MS2 predicts that hafnium zirconate (HfZrO4) (space group P4/mmm, no. 123) (remark: doubtful: it includes the strain energy of another functional's geometry) has an E_form of -3.63 eV per atom.

DFT (PBE) gives Hg5S3Te2 (space group R3m, no. 160) an E_form of -0.12 eV per atom.

PET-OMAD-S (machine-learned potential) gives Ta5NbC6 (space group P-3m1, no. 164) an E_form of -0.68 eV per atom.

r2SCAN meta-GGA gives FeNiB2 (space group Amm2) (remark: doubtful: it includes the strain energy of another functional's geometry) an E_form of -0.26 eV per atom.

DFT (PBE) predicts that CdHgEu2 (space group Fm-3m, no. 225) has an E_form of -0.47 eV per atom.

revTPSS gives CrHfC2 (space group P4/mmm, no. 123) (remark: not the ground state; doubtful: it includes the strain energy of another functional's geometry) an E_form of -0.31 eV per atom.

SevenNet-0 (machine-learned potential) gives LaLuPCl (space group R3m, no. 160) an E_form of -1.69 eV per atom.

AM05 gives CoFeLi2O4 (space group P2/m, no. 10) (remark: doubtful: it includes the strain energy of another functional's geometry) an E_form of -1.58 eV per atom.

PET-OMat-S (machine-learned potential) predicts that Co2ReCrP2 (space group Pmn21, no. 31) has an E_form of -0.47 eV per atom.

rev-vdW-DF2 predicts that Pb4S2SeTe (space group Pmm2) has an E_form of -0.49 eV per atom.

DFT (PBEsol) gives WNbSe4 (space group Cmmm, no. 65) an E_form of -0.39 eV per atom.

r2SCAN+rVV10 gives Co2TiZrP2 (space group P-4m2, no. 115) an E_form of -1.01 eV per atom.

DFT-LDA gives SbTaS4 (space group Cm, no. 8) an E_form of -0.67 eV per atom.

PW91 gives half-Heusler titanium nickel stannide an E_form of -0.54 eV per atom.

PET-OMAD-S (machine-learned potential) predicts that BeCd4Se2Te3 (space group Imm2, no. 44) has an E_form of -0.42 eV per atom.

DFT (PBE) predicts that PbGe (space group I-4m2, no. 119) (remark: doubtful: it includes the strain energy of another functional's geometry) has an E_form of 0.31 eV per atom.

DFT-LDA gives AuInSb2 (space group P3m1, no. 156) an E_form of 0.09 eV per atom.

DFT (PBEsol) gives Bi2GaAl (space group P-4m2, no. 115) an E_form of 0.09 eV per atom.

MACE-MPA-0 (machine-learned potential) predicts that Mo2Ta2Ge3Si5 (space group Amm2, no. 38) has an E_form of -0.31 eV per atom.

DFT-LDA predicts that TiSiC2 (space group P3m1, no. 156) (remark: doubtful: it includes the strain energy of another functional's geometry) has an E_form of -0.12 eV per atom.

PET-OMat-S (machine-learned potential) predicts that Ni2Mo (space group P63/mmc) has an E_form of -0.02 eV per atom.

DFT (PBEsol) predicts that SnPb7 (space group P3m1, no. 156) has an E_form of 0.30 eV per atom.

r2SCAN meta-GGA gives niobium monophosphide (NbP) (space group Pnma, no. 62) (remark: doubtful: it includes the strain energy of another functional's geometry) an E_form of -0.95 eV per atom.

DFT-LDA gives yttrium orthochromite (YCrO3) (space group R-3c, no. 167) (remark: not the ground state) an E_form of -3.09 eV per atom.